Calculated properties

formula & case & theory & remark & result \\
\hline
Br in place of one Ti atom 4.5 Å below the Ti(0001) surface & - & rev-vdW-DF2 & this method missed its lab check on pure metals; magnetic, but relaxed without spin & ΔE for host + HBr(g) → host with Br replacing one Ti + ½ H$_2$(g) + Ti(s) 0.64 eV \\
Re on Ta's site in amorphous Ru50Ta50 & mean over sites & RPBE on r²SCAN geometries & not checked against measurements; a learned potential made the glass; only 2 sites gave a value & substitution energy relative to bulk Re and bulk Ta 0.55 eV \\
substitutional Al on one Si site 1.5 Å below the Si-terminated CoSi$_2$(111) surface & - & rev-vdW-DF2 & this method missed its lab check on pure metals; the thin clean slab is slightly more stable with its upper planes slid & Al-for-Si substitution energy vs. solid aluminum and silicon 0.14 eV; energy change on moving the impurity to this site from an equivalent site 6.1 Å below the surface 0.05 eV \\
substitutional Pt at the Al site 4.2 Å below the Al/Ni-terminated NiAl(110) surface & - & RPBE on rescaled rev-vdW-DF2 geometries & the same calculation in rev-vdW-DF2 missed its lab check on pure metals & Pt-for-Al substitution energy vs. solid platinum and aluminum 0.58 eV \\